DFT results

formula  case  functional  remark  peak cross-section of the O K-edge absorption (1st of 3 peaks) [Mb]  peak cross-section of the O K-edge absorption (2nd of 3 peaks) [Mb]  peak cross-section of the O K-edge absorption (3rd of 3 peaks) [Mb]
amorphous InGaZnO4 of low density (4.75 g/cm³)  O atom (neighbours Ga at 1.78 Å (which has 4 O), Zn at 2.03 Å (4 O), In at 2.07 Å (4 O)), defect-free, quenched sample 3, 1 eV broadening, energy scale calibrated to ZnO's measured peak  r2SCAN with a full core hole  not checked against measurements; a learned potential made the glass  0.75  1.17  0.48